| compound | symmetry | theory | theoretical band gap [eV] |
|---|---|---|---|
| SrGeBr | R-3m, rhombohedral | r2SCAN+rVV10 | 0.00 |
| Ti3Co2Cu | P4/mmm, tetragonal | LDA | 0.00 |